Calculated properties

r2SCAN+rVV10 gives initially adsorbate-free Si(111)-(2×2) with adatoms and rest atoms, bearing 7.8 adsorbed HBr per nm² (1.53 nm² cell) (remark: a rebuilt layer, which a real surface needn't reach; from a provisional projection) a mean ICOHP of the intact back bonds to Si before the modification (lifted surface Si bonded to 2 Br and 1 H of the added atoms) of -4.46 eV and a mean ICOHP of the intact back bonds to Si after the modification (lifted surface Si bonded to 2 Br and 1 H of the added atoms) of -5.29 eV. r2SCAN+rVV10 predicts that amorphous Si₂N₂O functionalized with 1.7 NH₂, 3.4 OH and 3.4 NH nm⁻², plus 0.8 adsorbed HF nm⁻² (1.18 nm² cell) (remark: a rebuilt layer, which a real surface needn't reach; from a provisional projection; one patch of a glass that a learned potential made; the starting surface has a lower form) has an ICOHP_avg,before of retained N–Si back bonds for surface N that ends up bonded to 1 added H of -8.30 eV and a mean ICOHP of the intact N–Si back bonds after modification, for surface N bonded to 1 added H of -8.77 eV.